Calculated properties

Q: What does r2SCAN+rVV10 give for CsTl₂TaTe₄ (I4̄2m)?
A: The ρ is 6.57 g/cm3, the decomposition energy (negative if stable) is 16 meV per atom and the cohesive energy of the solid is 3.56 eV atom⁻¹.

Task: estimate the GGA-PBE result for YbAuGe (P6₃/mmc).
Answer: ρ 11.38 g/cm3, decomposition energy (negative if stable) 43 meV per atom, cohesive energy of the solid 3.52 eV atom⁻¹ and Fermi-level density of states 0.83 per eV per atom

Task: estimate the r2SCAN meta-GGA result for ThMnNi₄ (Cccm).
Answer: ρ 9.98 g/cm3, decomposition energy (negative if stable) 12 meV per atom, cohesive energy of the solid 4.99 eV atom⁻¹ and Fermi-level density of states 0.51 per eV per atom

Task: estimate the GGA-PBE result for Ta₉Rh₂B₈ (Immm).
Answer: ρ 13.94 g/cm3, decomposition energy (negative if stable) 66 meV per atom, cohesive energy of the solid 7.81 eV atom⁻¹ and Fermi-level density of states 0.57 per eV per atom